{"formula": "Sc2RhGa3", "sg": "P63/mmc", "case": "(10-10) surface, 9.1 Å film", "xc": "r2SCAN meta-GGA", "surface energy [J/m^2]": 1.31}
{"formula": "Co5Pt6Cu", "sg": "Cmmm", "case": "(010) surface, 11.4 Å film", "xc": "EAM (force field)", "surface energy [J/m^2]": 2.59}
{"formula": "Y2FeC2", "sg": "C2/m", "case": "neutral Y vacancy (5-fold site), 30-atom cell, from the pure elements", "xc": "HSE06 hybrid DFT", "remark": "doubtful: it includes the strain energy of another functional's geometry", "energy of formation [eV]": 5.01}
{"formula": "V2GaC", "sg": "P63/mmc", "case": "Mg substituting for V, 1 in 16", "xc": "BEEF-vdW", "electronic density of states near the Fermi level (within about 0.4 eV) [states/eV per atom]": 0.569}